crystal; symmetry; method; G [GPa]; elastic modulus [GPa]
orthorhombic NdSI; Pca21; r²SCAN+rVV10; 20; 53
monoclinic Al4PbO7; C2/c; r²SCAN; 45; 119